Computed values

With HSE, we obtain for the B-Ca pair (B(Al)–Ca(Al)) in aluminium nitride (lowest-energy configuration for each charge state) (remark: it may have changed its form; not checked against measurements) a formation enthalpy change of the defect in charge state -1 with -2% equibiaxial strain in the (001) plane, Fermi energy at the valence-band edge of 451 meV.

With HSE, we obtain for the Y-H pair (Y(La)–H(i)) in A-lanthanum sesquioxide (lowest-energy configuration for each charge state) (remark: it may have changed its form; not checked against measurements) a formation enthalpy change of the defect in charge state +1 with -2% equibiaxial strain in the (001) plane, Fermi energy at the valence-band edge of 1 meV.

With HSE, we obtain for O on C's site next to Sc on Si's site in 4H-SiC [P63mc] (in its lowest form at each charge) (remark: a charge isn't stable at this strain; not checked against measurements) a change in defect formation energy at -2% biaxial strain in the (001) plane for charge state 0 of 545 meV.

With HSE, we obtain for the P-Si pair (P(Si)–Si(Hf)) in zircon-type hafnium(IV) silicate (lowest-energy configuration for each charge state) (remark: the supercell may bias an open shell's anisotropy; a charge isn't stable at this strain; not checked against measurements) a change in defect formation energy at -2% biaxial strain in the (001) plane for charge state 0 of -234 meV.